1. Ga₄S₃Te₃ (space group No. 8): r²SCAN+D3(BJ)+SOC near-Fermi-level density of states (DOS, window half-width ≈ 0.2 eV) 0.187 states/eV per atom
2. Ta4Mo (space group I4/m), (100) surface, 18.2 Å film: HSE06 near-Fermi-level density of states (DOS, window half-width ≈ 0.2 eV) 0.769 states/eV per atom